Calculated properties

Within SevenNet-l3i5 (machine-learned potential), trigonal BaMg₂Bi₂ in P3̄m1 is found to have a C44 of 12.79 GPa, an isotropic Poisson ratio (VRH) of 0.353, an isotropic aggregate V_P of 2.827 km s⁻¹, a transverse wave speed c_T in a polycrystalline solid of 1.346 km s⁻¹ and a Debye temperature from elastic constants of 137.6 K.

Within r2SCAN+SOC, tetragonal ReMoO₆ in P4/nmm is found to have a near-Fermi-level density of states (DOS, window half-width ≈ 0.4 eV) of 0.174 states/eV per atom.

rhombohedral Li₄FeAl₃O₈ in R3̄m was studied in PBE+U, where its formation energy equals -2.79 eV/atom.

orthorhombic MgSnO₂ in Imma (-2.4% axial strain in the [010] direction) was studied in PBE+D3(BJ), where its calculated electronic band gap equals 1.61 eV.

Within GGA-PBEsol, CaLiSi in P4/nmm is found to have a formation energy of -0.31 eV/atom.

orthorhombic TaW₂CN₂ in Amm2 was studied in GGA-PBEsol, where its V/N equals 10.4 Å³ per atom.

Within PBE+D3(BJ), orthorhombic Mo₃WS₈ in Imm2 (+1.5% axial strain in the [100] direction) is found to have a cell parameter a of 3.197 Å, a lattice parameter b of 24.12 Å, a length of lattice vector c of 5.437 Å, a ρ_calc of 5.768 g cm⁻³, a mean NN distance of 2.397 Å and a distance from tungsten to the closest atom in its first coordination shell of 2.395 Å.

Within PET-OMAD-S (machine-learned potential), hexagonal Cd₂Bi in P6/mmm is found to have a C44 of 3.11 GPa, an isotropic Poisson ratio (VRH) of 0.446, an isotropic aggregate V_P of 2.586 km s⁻¹, a transverse wave speed c_T in a polycrystalline solid of 0.809 km s⁻¹ and a Debye temperature from elastic constants of 93.93 K.